D022-TiGa<sub>3</sub>, (100)-oriented surface, 3.8 Å slab | SCAN (remark: doubtful: it includes the strain energy of another functional's geometry) | surface energy γ: 1.6 J m⁻²
MoW<sub>2</sub>GeSi<sub>5</sub> [Cm] | PET-OMAD-S (machine-learned potential) | incompressibility: 206 GPa
PaPt<sub>3</sub> [P6<sub>3</sub>/mmc] | MACE-MPA-0 (machine-learned potential) | C<sub>44</sub>: 51.42 GPa | ν<sub>H</sub>: 0.370 | isotropic aggregate V<sub>P</sub>: 3.987 km/s | S-wave velocity of the polycrystalline material: 1.813 km/s | θ<sub>D</sub> from the mean sound velocity: 231.4 K
TiSiO4 [Cmmm] | PET-OMAD-S (machine-learned potential) | volume: 9 Å3/atom
Ga<sub>2</sub>PAs [Cm], neutral V<sub>As</sub> (site 2 of 2), 32-atom supercell, referenced to the pure elements | PBEsol+D3(BJ) (remark: doubtful: it includes the strain energy of another functional's geometry) | formation energy E<sub>f</sub>: 3.4 eV
CsRbW<sub>4</sub>O<sub>12</sub> [F-43m] | PET-OMAD-S (machine-learned potential) | volume: 15 Å3/atom
hexagonal CdTe, (10-10)-oriented surface, 8.1 Å slab | PBE | VBM depth below vacuum: 5.3 eV; vs observed: CdTe (phase not stated): ionisation energy 5.78 eV (p-type, quoted as hole affinity)
InGa<sub>2</sub>PAs<sub>2</sub> [I-4m2] | PET-OMat-S (machine-learned potential) | incompressibility: 60 GPa
marcasite FeS<sub>2</sub>, Cl<sub>S</sub>, 1-in-16 replacement | LDA (remark: doubtful: the moment doesn't fit the electron count, so bands are partly filled on this k-mesh) | total spin magnetic moment of the cell: 0.782 μB | maximum local spin moment: 0.164 μB
TiRu<sub>2</sub>Cu [P4/mmm], (110)-oriented surface, 6.5 Å slab | r²SCAN | average DOS within approximately ±0.2 eV of the Fermi level: 1.075 states/eV per atom
Zr<sub>2</sub>TiPtSi<sub>4</sub> [Pm] | WC | average DOS within approximately ±0.4 eV of the Fermi level: 0.549 states/eV per atom
alpha-Ti<sub>3</sub>AlC<sub>2</sub> | r²SCAN+rVV10 | average DOS within approximately ±0.4 eV of the Fermi level: 0.295 states/eV per atom